## amorphous Al2O3 with 7.2×10¹⁴ OH/cm², reaction Mo(cht)(CO)3 → Mo(cht)(CO)2* + CO (Mo(cht)(CO)3 = tricarbonyl(cycloheptatriene)molybdenum), in-plane cell area 1.11 nm², pressure of the gas 10 Pa
transition-state theory on r²SCAN+rVV10 results
remark: this method missed its lab check on sticking probabilities; one patch of a glass that a learned potential made; the slab has a lower form
Arrhenius activation energy of the reaction from the adsorbed state (250 °C): 1.35 eV
log10 of the prefactor of the reaction from the adsorbed state in s⁻¹ (250 °C): 12.8
log10 of the rate constant of the reaction from the adsorbed state in s⁻¹ (250 °C): -0.2
log10 of the reverse rate constant in s⁻¹ (250 °C): 6.8
log10 of the reaction probability per collision (250 °C): -8.9

## dehydrated amorphous SiO2 with strained, exposed Si sites and 1.4 free OH/nm², surface O atom (bonded to H and Si; 0.8 Å below the adsorbate-free surface's top heavy atom) beside reacted hexafluoroacetylacetone (enol) (split into C5HF6O2 (on Si) and H (on O)), surface concentration Γ = 0.69 nm⁻²
r²SCAN on r²SCAN+rVV10 geometries results
remark: one small patch, and a learned potential made the glass; the surface is metastable, as it has a lower form; other products may be lower
Bader charge of O (ground state): -1.49 e
Bader charge of O (with the core hole, counting its charge): -0.90 e